Calculated properties

In4Al3Sb6As in #160; PET-OMAD-S (machine-learned potential); bulk modulus B: 47 GPa